{"compound": "(2×1)-reconstructed Si₀.₅Ge₀.₅(100) with each dimer atom capped by a single Cl", "system": "Al atom (in C4H10Al; bonded to 2 C, and to Cl of the surface) of reacted AlEt3 (split into C4H10AlCl (with Cl from the slab, with no bond to the surface) and C2H5 (on Si)), surface concentration Γ = 0.82 nm⁻²", "method": "HSE06 ΔSCF on r2SCAN+rVV10 geometries", "remark": "its lab check passed, but had no case like this; one random arrangement of the alloy; its calibration, in a metal, may not carry over; other products may be lower", "EB(Al 2p3/2) (adsorbate-free surface E_vac = 0, calibrated to one experimental line) [eV]": 78.49}
{"compound": "bare Ru(0001)", "system": "Al atom (bonded to N, and to 3 Ru of the surface) of intact adsorbed AlH3(NMe3), coverage 0.99 per nm²", "method": "RPBE ΔSCF on r2SCAN+rVV10 geometries", "remark": "its lab check passed, but had no case like this; its calibration, in a metal, may not carry over", "binding energy of the Al 2p3/2 photoemission line (zero at the Fermi level, calibrated using one measured line) [eV]": 73.28}
{"compound": "Al₂O₃(11̄02) (α phase, clean surface)", "system": "surface Al atom (bonded to 5 O, and to S of the adsorbate; level with the adsorbate-free surface's top heavy atom) beside reacted H2S (split into SH (on Al) and H (on O)), surface concentration Γ = 0.82 nm⁻²", "method": "PBEsol ΔSCF on r2SCAN+rVV10 geometries", "remark": "its lab check passed, but had no case like this; its calibration, in a metal, may not carry over; other products may be lower", "EB(Al 2p3/2) (adsorbate-free surface E_vac = 0, calibrated to one experimental line) [eV]": 78.80}
{"compound": "AlN(101̄0) (clean surface)", "system": "surface Al atom (bonded to 3 N, and to O of the adsorbate; level with the adsorbate-free surface's top heavy atom; Al-N 1.83 to 1.94 Å, Al-adsorbate O 1.90 Å) beside intact adsorbed CoCp(CO)2, surface concentration Γ = 1.08 nm⁻²", "method": "PBEsol ΔSCF on r2SCAN+rVV10 geometries", "remark": "its lab check passed, but had no case like this; its calibration, in a metal, may not carry over", "EB(Al 2p3/2) (adsorbate-free surface E_vac = 0, calibrated to one experimental line) [eV]": 78.74}
{"compound": "bare Al(111)", "system": "Al atom (in C2H6Al; bonded to 2 C, and to Al of the surface) of the adsorbed product of the step AlMe3 → AlMe2* + Me*, coverage 0.91 per nm²", "method": "PBEsol ΔSCF on r2SCAN+rVV10 geometries", "remark": "its lab check passed, but had no case like this; the product may have lower forms", "binding energy of the Al 2p3/2 photoemission line (zero at the Fermi level, calibrated using one measured line) [eV]": 72.56, "ΔBE(Al 2p3/2) vs. the substrate peak [eV]": -0.08}
{"compound": "hydroxylated (0001) slab of hexagonal La₂O₃ (OH coverage: 10.0 nm⁻²)", "system": "Al atom (in AlClHO; bonded to O and Cl, and to 2 O of the surface) of the adsorbed product of the step O-AlCl2* + H2O → O-AlCl(OH)* + HCl (earlier: AlCl3 monomer binds at O-H and loses Cl as HCl), surface concentration Γ = 0.83 nm⁻²", "method": "PBEsol ΔSCF on r2SCAN+rVV10 geometries", "remark": "its lab check passed, but had no case like this; one of several forms of this termination; the surface is metastable, as it has a lower form; its calibration, in a metal, may not carry over; the product may have lower forms; a little less sure, as it converged slowly", "EB(Al 2p3/2) (adsorbate-free surface E_vac = 0, calibrated to one experimental line) [eV]": 77.29}
{"compound": "amorphous Ta2O5 with 4.7 OH per nm²", "system": "Al atom (in C3H7AlO; bonded to O, and to 3 O of the surface) of the adsorbed product of the step O-H* + O-AlMe(OiPr)* → (O)2Al(OiPr)* + CH4 (earlier: AlMe2(OiPr) monomer binds at O-H and loses Me as CH4), coverage 0.79 per nm²", "method": "PBEsol ΔSCF on r2SCAN+rVV10 geometries", "remark": "its lab check passed, but had no case like this; one small patch, and a learned potential made the glass; the surface is metastable, as it has a lower form; its calibration, in a metal, may not carry over; the product may have lower forms", "EB(Al 2p3/2) (adsorbate-free surface E_vac = 0, calibrated to one experimental line) [eV]": 79.15}
{"compound": "clean (111) surface of copper", "system": "Al atom (bonded to 3 H and N, and to 3 Cu of the surface) of intact adsorbed AlH3(NEtMe2), surface concentration Γ = 1.14 nm⁻²", "method": "PBEsol ΔSCF on r2SCAN+rVV10 geometries", "remark": "its lab check passed, but had no case like this; its calibration, in a metal, may not carry over; at best metastable, as a reacted form is lower", "binding energy of the Al 2p3/2 photoemission line (zero at the Fermi level, calibrated using one measured line) [eV]": 73.21}
{"compound": "bare NiAl(110)", "system": "surface Al atom (bonded to 6 Ni and 4 Al, and to O of the adsorbate; 0.1 Å above the adsorbate-free surface's top heavy atom) beside intact adsorbed phenol, coverage 1.08 per nm²", "method": "r2SCAN ΔSCF on r2SCAN+rVV10 geometries", "remark": "its lab check passed, but had no case like this; its calibration, in a metal, may not carry over", "binding energy of the Al 2p3/2 photoemission line (zero at the Fermi level, calibrated using one measured line) [eV]": 72.73}
{"compound": "GaN(101̄0) (clean surface)", "system": "Al atom (bonded to 2 C and Cl, and to N of the surface) of intact adsorbed AlMe2Cl, surface concentration Γ = 1.01 nm⁻²", "method": "r2SCAN ΔSCF on r2SCAN+rVV10 geometries", "remark": "its lab check passed, but had no case like this; its calibration, in a metal, may not carry over; at best metastable, as a reacted form is lower", "EB(Al 2p3/2) (adsorbate-free surface E_vac = 0, calibrated to one experimental line) [eV]": 77.92}